AM05 gives hexagonal YInH₆O₆ [P-6] (remark: doubtful: it includes the strain energy of another functional's geometry) an energy of mixing from YH3O3 and InH3O3 in the P63/m structure of 23.57 meV/atom.